{"formula": "huntite-type neodymium ferroborate", "case": "calculated at 300 K", "xc": "r2SCAN+U", "a-axis lattice thermal conductivity of a single 100 nm grain [W m⁻¹ K⁻¹]": 3.1, "lattice contribution to the thermal conductivity along b within one grain of size 100 nm [W m⁻¹ K⁻¹]": 3.1, "lattice thermal conductivity κL of an individual 100 nm crystallite along the c axis [W m⁻¹ K⁻¹]": 3.6}
{"formula": "C₂H₆N₄NaO₄P", "sg": "C2/c", "case": "p-type conduction", "xc": "HSE06+SOC", "remark": "The holes are so heavy that they may hop rather than move in bands, which the calculation assumes", "S at carrier concentration 1e+18 cm⁻³ and T = 600 K [uV/K]": 754, "S at carrier concentration 1e+19 cm⁻³ and T = 600 K [uV/K]": 555, "S at carrier concentration 1e+20 cm⁻³ and T = 600 K [uV/K]": 356, "S at carrier concentration 1e+21 cm⁻³ and T = 600 K [uV/K]": 150}